compound  symmetry  system  functional  remark  result
zircon-type ZrSiO4  -  platinum interstitial, ground-state configuration along the migration path  HSE06  a rival form or path lies close; not checked against measurements  P_min (q = 0), lowest principal value of the elastic dipole tensor P_ij (P > 0 for expansion) 11.9 eV; intermediate eigenvalue of the elastic dipole tensor in charge state 0 (positive for lattice expansion) 16.5 eV; maximum eigenvalue of the elastic dipole tensor P_ij for q = 0 (positive = expansive) 21.4 eV
the reaction AlH(N(CH3)2)* → Al(N(CH3)2)* + H* on Al/Ru-terminated RuAl(110)  -  -  RPBE//rev-vdW-DF2  this method puts whole depositions too far uphill  reaction energy for separately adsorbed reactants and products 0.12 eV
HfO2(001) (monoclinic, hydroxylated, bridging OH at 7.6 nm⁻²)  -  C atom (bonded to 3 H and C; one of 2 alike) of intact adsorbed iPrOH, areal coverage of 0.95 per square nanometer  HSE06 ΔSCF on r2SCAN+rVV10 geometries  not checked against measurements  C 1s chemical shift with respect to C bonded to 3 H and C in isopropyl alcohol vapor, averaged over 2 atoms -0.12 eV
hydroxylated (010) surface of β-Ga2O3 with OH densities of 5.8 nm⁻² (terminal) and 5.8 nm⁻² (bridging)  -  Hf atom (in C8H26HfN4; bonded to 4 N, and to 2 O of the surface) of reacted Hf(NMe2)4 (turned into C8H26HfN4 (with H2 from the slab, on O)), areal coverage of 0.73 per square nanometer  r2SCAN+rVV10  other products may be lower  d_min(Hf–N) 2.09 Å; max. Hf-N bond distance 2.33 Å; r(Hf_ads–O_surf) 2.20 Å; height above the topmost non-hydrogen atom of the adsorbate-free surface 1.1 Å
RuTi  Pm-3m  rhenium diffusion via vacancies, Ru-substitutional, in a pair with V_Ru, rich limits at Δμ_i = 0 or zero vacancy formation energy, whichever is reached first, without other compounds  optB86b-vdW on r2SCAN geometries  the same calculation in r2SCAN missed its lab check; diffusion in real samples may be far faster  activation energy for diffusion including vacancy formation in the ruthenium-rich limit 7.06 eV; activation energy for diffusion including vacancy formation in the titanium-rich limit 5.53 eV
amorphous oxide with a metal composition of In:Ga:Zn = 2:1:3  -  Zn atom (bonded to 4 O; 3.08 Å from the defect) at an O vacancy holding one H (charge -1; as H on metal; the missing O was bonded to 2 In and 2 Zn; nearest metals Zn at 1.5 Å, In at 1.7 Å, Zn at 2.1 Å, In at 2.5 Å and In at 3.5 Å)  LAK on r2SCAN geometries  such values missed their lab check; a learned potential made the glass; it may ionize in a larger cell; metals trap two of the electrons, and in HSE06 such forms are almost never as stable as charge +1  ⁶⁷Zn C_Q -21.6 MHz
HfSiO4  I41/amd  Al on Si's site next to F on O's site, charge +1, spin 1/2, about C1 symmetry, nucleus: Hf with 8 O at 2.05 to 2.29 Å, 2.2 Å from the atom with the most spin  HSE06  -  Voronoi spin population of the atom -0.010 electrons; net p-electron spin within the atom's projector augmented-wave sphere -0.001 electrons; atomic d spin population ρ_d (PAW sphere) -0.010 electrons
elementary step Al(N(CH3)2)3Cl(ads) → Al(N(CH3)2)3(ads) + Cl(ads) on η2-CuAl(001) with Al/Cu termination, axes ordered b < c < a  -  -  RPBE//rev-vdW-DF2  this method puts whole depositions too far uphill  reaction energy for separately adsorbed reactants and products -0.23 eV
amorphous In-Zn oxide (In:Zn = 2:1)  -  In atom (bonded to 6 O; 3.91 Å from the defect) at an O vacancy with one H 3.3 Å away (charge -1; as H on metal; the missing O was bonded to 3 In and 1 Zn; the metals nearest to the vacant site are In at 1.8 Å, In at 1.9 Å, In at 2.0 Å, In at 3.4 Å and In at 3.5 Å)  r2SCAN  such values missed their lab check, which had only other elements; a learned potential made the glass; metals trap two of the electrons, and in HSE06 such forms are almost never as stable as charge +1  ¹¹⁵In quadrupolar coupling constant C_Q -164 MHz; quadrupolar asymmetry parameter η_Q 0.68
zinc-blende aluminum arsenide  F-43m  diffusion of the La_Al-V_Al complex, path: the lowest for long-range travel, charge -3  r2SCAN  not checked against measurements  diffusion energy barrier 2.46 eV; ΔV_m (> 0 if the migration barrier rises under compression) -5.5 Å^3; dE_m/dε for in-plane biaxial strain, (001) plane (ε > 0 in tension, min. over orientations) -28 meV/%; dE_m/dε for in-plane biaxial strain, (001) plane (ε > 0 in tension, max. over orientations) 105 meV/%; minimum strain derivative of the migration barrier over orientations, uniaxial stress along [110] (tensile strain positive) -47 meV/%; upper limit over orientations of the slope of hopping barrier versus tensile strain, uniaxial loading along [110] 113 meV/%
F/AlN(10-10) with 4.3 F atoms nm⁻² adsorbed on the originally clean surface  -  simulation cell with a 0.93 nm² cross-section parallel to the surface  r2SCAN+rVV10  a rebuilt layer, which a real surface needn't reach  VBM of the upper half of the slab vs. vacuum -6.64 eV; CBM of the slab's upper half vs. vacuum -4.50 eV
Si(100)-(2×1), with one H on each dimer atom  -  band of the antisymmetric C-H stretch of CH2 bonded to C and N (3 modes per cell) at the reacting site after the step Si-H* + Hf(NEt2)4 → Si-Hf(NEt2)3* + HNEt2, 1.2 nm² cell  PBEsol  not checked against measurements; the product may have lower forms; rough, from few k-points  IR intensity per cell summed over both in-plane directions 100 km/mol
bare buckled-dimer Ge(100)-p(2×2) surface  -  band of the symmetric C-H stretch of CH2 bonded to C and N (the higher in wavenumber of 2 such; 2 modes per cell) at the reacting site after the step Hf(NEtMe)4 → Hf(NEtMe)3* + NEtMe*, cell covering 1.3 square nanometres  r2SCAN+rVV10  the product may have lower forms  lower end of the band's harmonic frequency range 2963 cm^-1; harmonic frequency ω of the band's highest-frequency mode 2983 cm^-1
bare Rh(111)  -  ordered monolayer of C6H6O (R-OH → RO* + ½ H2, R = phenyl), 4.6 molecules per nm², 2 per cell  rev-vdW-DF2  not checked against measurements  reaction energy per molecule relative to the uncoated surface and gas-phase molecules (negative = favorable) -0.56 eV; ΔE_rxn per unit area (vs uncoated surface + gas, negative if exothermic) -2.6 eV/nm²; bare-surface work function Φ_0 5.46 eV
Br-doped cubic ZnS (F-43m) with 1.56% of the S sites substituted (4.0×10²⁰ cm⁻³)  -  periodic dopants in the neutral charge state, lattice vectors of the r2SCAN-relaxed undoped host, spin-orbit effects omitted  TASK on r2SCAN geometries  not checked against measurements  Fermi level relative to the conduction band minimum of the undoped host at the same electron concentration with a jellium background 0.641 eV
bare Cu(110) slab  -  surface Cu atom (bonded to 7 Cu, and to Al of the adsorbate; level with the adsorbate-free surface's top heavy atom; one of 2 alike) beside the adsorbed product of the step AlMe3 → AlMe2* + Me*, areal coverage of 0.93 per square nanometer  r2SCAN+rVV10  the product may have lower forms  min. Cu-Cu bond distance 2.46 Å; maximum Cu–Cu bond length 2.58 Å; bond length between surface Cu and adsorbate Al 2.61 Å
β-Si3N4(0001) with 6.0 NH2 and 6.0 NH per nm²  -  band of the umbrella of CH3 bonded to N (2 modes per cell) at the reacting site before the step N-Hf(NH2)(NEtMe)2* + NH3 → N-Hf(NH2)2(NEtMe)* + HNEtMe (earlier: Hf(NEtMe)4 binds at N-H and loses NEtMe as HNEtMe, then NH3 replaces the grafted group's NEtMe with NH2, releasing HNEtMe), 1.5 nm² cell  rev-vdW-DF2  not checked against measurements  integrated IR absorption intensity per cell, polarised along the surface normal 0.2 km/mol
bare W(110)  -  Mg atom (bonded to 2 C, and to 4 W of the surface) of intact adsorbed MgCp2, coverage 0.88 per nm²  PBEsol ΔSCF on r2SCAN+rVV10 geometries  its lab check passed, but had no case like this; partly dissociated, with a bond stretched by over 18%; its calibration, in a metal, may not carry over  Mg 2p3/2 binding energy (referenced to the Fermi level, calibrated to one measured line) 49.69 eV
perovskite CaTiO3 with 1 In for Ti and 1 Ta for Ti in 8 formula units  -  lowest arrangement found, stress-free, space group P1, pseudocubic axes a ≤ b ≤ c, single domain at 0 K and fixed strain  LDA  the same calculation in r2SCAN+rVV10 missed its lab check; the cell is polar, so this may be a frozen ferroelectric's response; r2SCAN+rVV10 overestimates undoped CaTiO3's permittivity  ΔD/(ε_0 ΔE) along a between E = ±1 MV/cm 115; field-induced polarization along a at 1 MV/cm (stiffer sense) 8.83 μC/cm²; a-axis stored energy density U at 1 MV/cm for the stiffer polarity 4.00 J/cm³; induced dipole moment per unit volume along a at 1 MV/cm (softer bias polarity) 11.29 μC/cm²; energy stored per unit volume at 1 MV/cm along a, in the more easily polarised sense 5.01 J/cm³
aqueous cleavage of the Si-O bond of Si(OH)3-OPO(OH)2 (a cluster model of phosphosilicate glass) by HF with H3PO4  -  3 additional explicit water molecules, 1 M preassociated etchant, associative pathway  B3LYP-D4/C-PCM  this method missed its lab check  Gibbs free energy at 25 °C of the upper point relative to the lower point (points taken from the ωB97M-V barrier) 43.4 kJ/mol
reaction MoCp2Cl2* → MoCp2Cl* + Cl* on Mo(110) precovered with 11.4 O per nm²  -  1.75 nm² of surface per periodic cell  r2SCAN+rVV10//rev-vdW-DF2  the same calculation in rev-vdW-DF2 missed its lab check on clean surfaces' barriers; the layer has a lower arrangement that the search missed; the barrier may be far too high, as the path may not begin at the reactant's lowest pose; the layer rearranges into a higher form than its reference, and a lower one may exist; any barrier to entering the layer is left out; no saddle was found on the path  maximum energy along the proposed reaction path, relative to the gas-phase reactant -2.51 eV
scandium trialuminide  Pm-3m  L12, pulled along [210], free to relax laterally and in shear  r2SCAN  -  transverse strain along [001] at 15% tensile strain -4.2 %; transverse strain along [001] at 17.5% tensile strain -5.3 %; transverse strain along [001] at 18.8% tensile strain -5.9 %; transverse strain along [001] at 20% tensile strain -7.3 %
zinc-blende gallium arsenide  F-43m  hydrogen interstitial complexed with an arsenic vacancy, total spin moment of 1 μB in the -1 charge state and 0 μB in the -2 charge state  HSE06 + one-dimensional multiphonon theory  one charge is never the lowest (negative U); the same atoms are lower as another defect; one vibration describes it poorly; such values missed their lab check badly, and real capture can be far faster  direct MPE electron capture cross section at 300 K (initial charge -1) 1.7e-18 cm²; direct MPE electron capture cross section at 150 K (initial charge -1) 1.3e-20 cm²; direct MPE electron capture cross section at 450 K (initial charge -1) 7.7e-18 cm²; C_n (300 K, direct multiphonon capture, defect charge q = -1 before capture) 7.9e-11 cm³/s; local Arrhenius activation energy of the electron-capture cross-section σ_n at about 300 K, trap charge -1 before capture 0.12 eV
diamond(100)-(2×1), with one H on each dimer atom  -  band of the bend of CH bonded to three C (the higher in wavenumber of 2 such; 24 modes per cell), cell covering 1.0 square nanometres  r2SCAN+rVV10  not checked against measurements  integrated IR absorption intensity per cell, polarised along the surface normal 0.1 km/mol